Calculated properties

Q: What does MACE-MPA-0 (machine-learned potential) give for Al2CuAgO4 (space group P-6m2, #187) (-3.6% biaxial strain in the (0001) plane)?
A: The volume is 10.3 Å^3/atom.

Task: estimate the DFT-LDA result for Cu3AsS4 (space group P-43m) (+2% uniaxial strain along [110], other dimensions held).
Answer: density of states within about 0.2 eV of the Fermi energy 0.349 states/eV per atom

Task: estimate the rMS-RPBEl result for MnAu (space group P4/mmm).
Answer: density of states within about 0.4 eV of the Fermi energy 0.457 states/eV per atom and maximum spin magnetic moment on a single atom 4.119 Bohr magnetons
Measurements on it find an ordered moment of 4.6 μB (CsCl type, tetragonally distorted at room temperature, for Mn, extrapolated to 0 K).

Q: What does r²SCAN give for SbAl3P4 (space group P3m1)?
A: The mass per unit volume is 2.960 g/cc, the mean NN distance is 2.401 angstrom, the a is 3.891 angstrom, the c-axis lattice parameter is 13.97 angstrom and the average distance from the Sb site to its 4 nearest neighbors is 2.758 angstrom.

Q: What does GGA-PBEsol give for Zn2ZrO4 (space group Imma)?
A: The softest optical mode frequency at q = 0 (negative if unstable) is 39.09 cm^-1, the ⟨ε_∞⟩ is 4.689 and the mean long-wavelength refractive index is 2.165.

Task: estimate the r²SCAN result for Ga3AlMg2O8 (space group Cm, #8).
Answer: volume 9.2 Å^3/atom

Q: What does r²SCAN give for CuAgZr4 (space group P4/mmm, #123)?
A: The volume is 20.3 Å^3/atom.

Task: estimate the WC result for PdYLiSi (space group F-43m, #216).
Answer: hole conductivity effective mass (directional harmonic mean) 0.273 m0

Q: What does r²SCAN give for Cs3FrBr4Cl4 (space group Amm2, #38)?
A: The VRH shear modulus G is 4.63 GPa, the polycrystalline Young's modulus (Hill) is 11.91 GPa, the maximum zone-centre phonon frequency ω_max of the modelled cell is 237.0 cm^-1, the FrBrCl–CsBrCl mixing energy (C2/m endmembers as reference) is 0.657 meV/atom, the Poisson's ratio (Voigt–Reuss–Hill average) is 0.285 and the polycrystalline longitudinal elastic wave velocity v_l is 2.090 km s⁻¹.

Task: estimate the r²SCAN result for wurtzite AlN (space group P63mc) (-2.4% biaxial strain in the (11-20) plane).
Answer: a 3.062 angstrom, c-axis lattice parameter 4.856 angstrom, mass per unit volume 3.384 g/cc, mean NN distance 1.863 angstrom, shortest Al nearest-neighbour distance 1.863 angstrom and longest Al–neighbour distance in the first coordination sphere 1.875 angstrom
In the lab, unstrained AlN (wurtzite, P63mc) shows a = 3.11, c = 4.98 Å (298 K, ultrafine powder, X-ray diffraction) and a density of 3.26 g/cm³ (300 K).

Task: estimate the r²SCAN result for Hf2YB6 (space group P6/mmm, #191).
Answer: enthalpy of formation -0.90 eV atom⁻¹

Q: What does r²SCAN give for AlCoIrZr (space group F-43m, #216) (+1.2% biaxial strain in the (001) plane)?
A: The net magnetic moment μ is 0.25 Bohr magnetons per atom.

Q: What does rMS-RPBEl give for Mg2TeO5 (space group Cmcm)?
A: The volume is 12.7 Å^3/atom.

Task: estimate the r2SCAN+D4 result for Na3TeF (space group Pm-3m) (+1.2% uniaxial strain along [111]).
Answer: low-frequency dielectric constant 9.4

Q: What does PET-OMat-S (machine-learned potential) give for Cu3Co (space group R-3m)?
A: The C11 is 256.7 GPa, the C12 is 116.5 GPa, the C13 is 80.56 GPa, the C33 is 309.5 GPa and the C44 is 32.09 GPa.

Q: What does r2SCAN-L give for Sc3MgO (space group Pm-3m, #221) (+3% shear strain between [110] and [001])?
A: The density of states within about 0.2 eV of the Fermi energy is 0.547 states/eV per atom, the strain energy is 3.994 meV/atom and the stress in shear is 2.351 GPa.